DFT results

Compound  Space group  Theory  Remark  Result
CrMgO₄  I4₁/amd  RPBE  -  hole mass (harmonic mean over directions) 3.709 m_e
ordered Sn₀.₂₅Ge₀.₅Si₀.₂₅O₂  Imm2  MACE-MPA-0 (machine-learned potential)  without LO-TO splitting  highest zone-center phonon 833 cm-1